{"compound": "Nb4V3MoCr16", "space_group": "P-43m", "method": "DFT (PBEsol)", "D(E) averaged from about 0.4 eV below to about 0.4 eV above EF [states/eV per atom]": 1.223, "excess enthalpy over a mechanical mixture of F-43m NbVCr4 and F-43m NbMoCr4 [meV per atom]": 0.180}
{"compound": "Al5 W1", "space_group": "No. 15", "system": "substitutional Ta impurity at the W site (Ta_W), 1 out of 6", "method": "AM05", "D(E) averaged from about 0.4 eV below to about 0.4 eV above EF [states/eV per atom]": 0.240}
{"compound": "Co4 Rh1", "space_group": "No. 187", "method": "r²SCAN-L", "D(E) averaged from about 0.4 eV below to about 0.4 eV above EF [states/eV per atom]": 0.970, "degree of spin polarisation around EF [%]": -45.22, "largest on-site spin moment [μ_B]": 1.902}
{"compound": "Al3 Cu1 La3 Si2", "space_group": "No. 157", "system": "neutral interstitial Cu (Cu_i), 27-atom supercell", "method": "r²SCAN+D3(BJ)-ATM", "D(E) averaged from about 0.4 eV below to about 0.4 eV above EF [states/eV per atom]": 0.379}
{"compound": "Ag3 Au1 Y4", "space_group": "No. 123", "method": "r²SCAN+SOC", "D(E) averaged from about 0.4 eV below to about 0.4 eV above EF [states/eV per atom]": 0.660}
{"compound": "Y2ZnSb4", "space_group": "P-4m2", "system": "neutral Zn-on-Sb antisite (site 2 of 3), 28-atom cell", "method": "SG4", "D(E) averaged from about 0.4 eV below to about 0.4 eV above EF [states/eV per atom]": 0.332}
{"compound": "Mo2 V1", "space_group": "No. 63", "system": "neutral vanadium vacancy (Vac_V), 36-atom supercell", "method": "r2SCAN meta-GGA", "D(E) averaged from about 0.4 eV below to about 0.4 eV above EF [states/eV per atom]": 0.660}
{"compound": "Co4 Ge1 Ni2 Ru2 Si3", "space_group": "No. 6", "method": "HSE06 hybrid DFT", "D(E) averaged from about 0.4 eV below to about 0.4 eV above EF [states/eV per atom]": 0.257, "degree of spin polarisation around EF [%]": -3.23, "largest on-site spin moment [μ_B]": 1.929}
{"compound": "Pd5 Si1 Y1", "space_group": "No. 123", "system": "neutral Si antisite on the Pd site (Si_Pd) (11-fold site), 28-atom supercell", "method": "HISS", "D(E) averaged from about 0.4 eV below to about 0.4 eV above EF [states/eV per atom]": 0.227}
{"compound": "Ca2Ag4ZnGa3", "space_group": "C222", "system": "Ge substituting for Ga (4-fold site), 1 in 9", "method": "DFT-LDA", "D(E) averaged from about 0.4 eV below to about 0.4 eV above EF [states/eV per atom]": 0.461}
{"compound": "Ag1 Mg2 Pt9", "space_group": "No. 123", "method": "rev-vdW-DF2", "D(E) averaged from about 0.4 eV below to about 0.4 eV above EF [states/eV per atom]": 0.763}
{"compound": "Hf2TaSSe5", "space_group": "P3m1", "system": "neutral S-on-Se antisite (site 5 of 5), 36-atom cell", "method": "HSE06+D3(BJ)", "D(E) averaged from about 0.4 eV below to about 0.4 eV above EF [states/eV per atom]": 0.215}
{"compound": "Ge1 Si1 Ti4", "space_group": "No. 124", "system": "neutral Ge vacancy (V_Ge), 24-atom supercell", "method": "r2SCAN meta-GGA", "D(E) averaged from about 0.4 eV below to about 0.4 eV above EF [states/eV per atom]": 0.692}
{"compound": "Au3Ag7In2", "space_group": "P3m1", "system": "Li substituting for Ag (site 1 of 7), 1 in 28", "method": "r2SCAN meta-GGA", "D(E) averaged from about 0.4 eV below to about 0.4 eV above EF [states/eV per atom]": 0.306}
{"compound": "Ti3NbN", "space_group": "Pm-3m", "method": "HSE06 hybrid DFT", "D(E) averaged from about 0.4 eV below to about 0.4 eV above EF [states/eV per atom]": 0.456}
{"compound": "Au1 Ca1 Sr2", "space_group": "No. 62", "method": "DFT (PBEsol)", "D(E) averaged from about 0.4 eV below to about 0.4 eV above EF [states/eV per atom]": 0.930}
{"compound": "ZrTi4VN6", "space_group": "P1", "system": "neutral V-on-Ti antisite (site 2 of 4), 36-atom cell", "method": "r2SCAN meta-GGA", "D(E) averaged from about 0.4 eV below to about 0.4 eV above EF [states/eV per atom]": 0.409}
{"compound": "Nb1 Ta1 W6", "space_group": "No. 65", "system": "neutral W vacancy (V_W) (site 1 of 3), 32-atom supercell", "method": "DFT (PBEsol)", "D(E) averaged from about 0.4 eV below to about 0.4 eV above EF [states/eV per atom]": 0.532}
{"compound": "Hf5Sb3", "space_group": "Fmmm", "method": "HSE06 hybrid DFT", "D(E) averaged from about 0.4 eV below to about 0.4 eV above EF [states/eV per atom]": 0.363}
{"compound": "Ni3 Ru1 Ti4", "space_group": "No. 123", "system": "substitutional Pt impurity at the Ni site (Pt_Ni) (site 2 of 3), 1 out of 12", "method": "HSE06 hybrid DFT", "D(E) averaged from about 0.4 eV below to about 0.4 eV above EF [states/eV per atom]": 0.833}
{"compound": "As2 Hf3 Sc1", "space_group": "No. 115", "method": "MS-B86bl", "remark": "doubtful", "D(E) averaged from about 0.4 eV below to about 0.4 eV above EF [states/eV per atom]": 0.665, "excess enthalpy over a mechanical mixture of P4/nmm Sc2As and P4/nmm Hf2As [meV per atom]": 87.38}
{"compound": "Al1 In3 Mg4", "space_group": "No. 123", "method": "r2SCAN meta-GGA", "D(E) averaged from about 0.4 eV below to about 0.4 eV above EF [states/eV per atom]": 0.355}
{"compound": "Co1 O2 Pt1", "space_group": "No. 166", "system": "substitutional Nb impurity at the Pt site (Nb_Pt), 1 out of 7", "method": "optB88-vdW", "D(E) averaged from about 0.4 eV below to about 0.4 eV above EF [states/eV per atom]": 0.448}
{"compound": "Ba2 Nb5 O9", "space_group": "No. 123", "system": "substitutional Ag impurity at the Nb site (Ag_Nb) (5-fold site), 1 out of 10", "method": "r2SCAN meta-GGA", "D(E) averaged from about 0.4 eV below to about 0.4 eV above EF [states/eV per atom]": 0.121}